Simulation summary

With LAK, we obtain for a neutral Nb-site vacancy in NbLaSr$_{2}$N$_{4}$ (Pmn2$_{1}$) (relative to the pure elements, supercell of 32 atoms) (remark: doubtful: it includes the strain energy of another functional's geometry) an E$_{f}$ of 12.68 eV.

Calculations on a neutral Ti-site vacancy in PtTiTe$_{4}$ (P$\bar{3}$m1) (relative to the pure elements, supercell of 24 atoms) with rVV10 yield an E$_{f}$ of 2.65 eV.

With MACE-MPA-0 (machine-learned potential), we obtain for a neutral Cr antisite on the Te site (next to 2 Cr and 1 V) in VCr$_{3}$InTe$_{8}$ (R3m) (relative to the pure elements, supercell of 26 atoms) an E$_{f}$ of 3.30 eV.

With r2SCAN+rVV10, we obtain for a neutral Au vacancy (site 4 of 5) in Au5GaSn4 (P1) (30-atom cell, from the pure elements) (remark: doubtful: it includes the strain energy of another functional's geometry) an E$_{f}$ of 0.67 eV.

Calculations on a neutral Al antisite on the Cu site (next to 4 Al and 8 Pt) in AlCu$_{2}$Pt$_{4}$Ru (P4/mmm) (relative to the pure elements, supercell of 32 atoms) with DFT-HSE06 (remark: doubtful: it includes the strain energy of another functional's geometry) yield an E$_{f}$ of -1.98 eV.

Calculations on neutral interstitial Pb in Pb$_{3}$Zr$_{5}$Se (P6$_{3}$/mcm) (relative to the pure elements, supercell of 36 atoms) with DFT (LDA) (remark: doubtful: it includes the strain energy of another functional's geometry) yield an E$_{f}$ of 4.39 eV.

Calculations on neutral interstitial O in ZrHf$_{3}$O (P1) (relative to the pure elements, supercell of 30 atoms) with DFT-PBEsol yield an E$_{f}$ of -5.46 eV.

Calculations on a neutral Ba-site vacancy in ordered Ba$_{0.5}$Sr$_{0.5}$Te (P4/mmm) (relative to the pure elements, supercell of 32 atoms) with MACE-MPA-0 (machine-learned potential) yield an E$_{f}$ of 4.45 eV.